formula & space group & lab value & theory & result \\
\hline
NbTe3 & Cmcm & - & r2SCAN+rVV10 & mass density 7.33 g/cm³; energy relative to the most stable decomposition products 18 meV per atom; energy of cohesion 3.96 eV per atom; DOS at the Fermi level 0.41 per eV per atom \\
corundum-type Ti2O3 & R-3c & density = 4.5868 g/cm³ (298 K), cohesive energy = 6.666 eV per atom & r2SCAN & mass density 4.63 g/cm³; energy of cohesion 6.74 eV per atom; DOS at the Fermi level 0.215 per eV per atom \\
Zr₂Rh₅Ga & Pbam, orthorhombic & - & r2SCAN & mass density 10.43 g/cm³; energy relative to the most stable decomposition products -61 meV per atom; energy of cohesion 6.08 eV per atom; DOS at the Fermi level 0.55 per eV per atom \\
chalcopyrite CuGaTe2 & I-42d & density = 5.99 g/cm³ (chalcopyrite), cohesive energy = 3.239 eV per atom (heat of atomization) & r2SCAN & mass density 5.90 g/cm³; energy relative to the most stable decomposition products -36 meV per atom; energy of cohesion 3.16 eV per atom \\
ZnSnSb₂ & I-42d, tetragonal & density = 5.752 g/cm³ (chalcopyrite, X-ray) & r2SCAN+rVV10 & mass density 5.72 g/cm³; energy relative to the most stable decomposition products -41 meV per atom; energy of cohesion 2.77 eV per atom \\
CsCuO & I4/mmm & - & r2SCAN+rVV10 & mass density 4.95 g/cm³; energy relative to the most stable decomposition products -52 meV per atom; energy of cohesion 3.68 eV per atom \\
Lu₂CdS₄ & Fd-3m, cubic & density = 5.85 g/cm³ (spinel) & r2SCAN & mass density 5.80 g/cm³; energy relative to the most stable decomposition products -23 meV per atom; energy of cohesion 4.99 eV per atom \\
Zr₃₅Ti₃₆NbAl₃₆ & R-3m, rhombohedral & - & r2SCAN & mass density 4.98 g/cm³; energy relative to the most stable decomposition products 37 meV per atom; energy of cohesion 5.02 eV per atom; DOS at the Fermi level 0.90 per eV per atom \\
Cr4Al & I4/mmm & - & r2SCAN & mass density 5.85 g/cm³; energy relative to the most stable decomposition products 37 meV per atom; energy of cohesion 3.58 eV per atom; DOS at the Fermi level 0.09 per eV per atom \\
ThCoSi₃ & I4mm, tetragonal & - & r2SCAN & mass density 7.63 g/cm³; energy relative to the most stable decomposition products -19 meV per atom; energy of cohesion 5.57 eV per atom; DOS at the Fermi level 0.31 per eV per atom \\
NaSbO₂ & Pbca, orthorhombic & - & r2SCAN & mass density 4.00 g/cm³; energy relative to the most stable decomposition products 5 meV per atom; energy of cohesion 3.95 eV per atom \\
Be₂PN₃ & Cmc2₁, orthorhombic & - & r2SCAN & mass density 3.22 g/cm³; energy of cohesion 5.38 eV per atom \\
BaPdBi & Pnma & - & r2SCAN & mass density 8.68 g/cm³; energy relative to the most stable decomposition products 49 meV per atom; energy of cohesion 3.61 eV per atom; DOS at the Fermi level 0.80 per eV per atom \\
MnRh₃ & Pm-3m, cubic & - & r2SCAN+rVV10 & mass density 11.13 g/cm³; energy relative to the most stable decomposition products 7 meV per atom; energy of cohesion 5.45 eV per atom; DOS at the Fermi level 1.00 per eV per atom \\
AgPd2F5 & C2/m & - & r2SCAN+rVV10 & mass density 6.24 g/cm³; energy relative to the most stable decomposition products 65 meV per atom; energy of cohesion 3.37 eV per atom \\
Y₃GaO₆ & Cmc2₁, orthorhombic & - & r2SCAN+rVV10 & mass density 5.46 g/cm³; energy relative to the most stable decomposition products -2 meV per atom; energy of cohesion 6.82 eV per atom \\